Calculated properties

r2SCAN run on Cu5Fe (C2/m, No. 12) finished: elastic constant (C44) = 28.7 GPa, elastic constant (C55) = 83.7 GPa, elastic constant (C66) = 77.3 GPa, elastic constant (C15) = -26.3 GPa, elastic constant (C25) = 11.4 GPa, elastic constant (C35) = 14.8 GPa
r2SCAN run on Rb2Sb2OF10 (P21/c) finished: elastic constant (C46) = -1.9 GPa
r2SCAN run on Mn3Sc2Si4 (P21/c, No. 14) finished: elastic constant (C46) = -5.8 GPa
r2SCAN run on Zn17Tm2 (R-3m, No. 166) finished: elastic constant (C11) = 183 GPa, elastic constant (C12) = 60.2 GPa, elastic constant (C13) = 50.0 GPa, elastic constant (C33) = 193 GPa, elastic constant (C44) = 60.5 GPa, elastic constant (C14) = -3.0 GPa
r2SCAN run on Ni9ScLa2 (R-3m, No. 166) finished: elastic constant (C11) = 204 GPa, elastic constant (C12) = 119 GPa, elastic constant (C13) = 87.6 GPa, elastic constant (C33) = 191 GPa, elastic constant (C44) = 45.7 GPa, elastic constant (C14) = 5.4 GPa
r2SCAN run on Ru3Ta2Si2 (R3m, No. 160) finished: elastic constant (C11) = 414 GPa, elastic constant (C12) = 171 GPa, elastic constant (C13) = 171 GPa, elastic constant (C33) = 387 GPa, elastic constant (C44) = 101 GPa, elastic constant (C14) = -3.2 GPa
r2SCAN run on VCdO3Cl (Pnma, No. 62) finished: elastic constant (C44) = 28.4 GPa, elastic constant (C55) = 29.7 GPa, elastic constant (C66) = 17.8 GPa
r2SCAN run on Cr3Cu2GeS8 (R-3m, No. 166) finished: elastic constant (C11) = 149 GPa, elastic constant (C12) = 67.6 GPa, elastic constant (C13) = 65.9 GPa, elastic constant (C33) = 167 GPa, elastic constant (C44) = 42.1 GPa, elastic constant (C14) = 4.2 GPa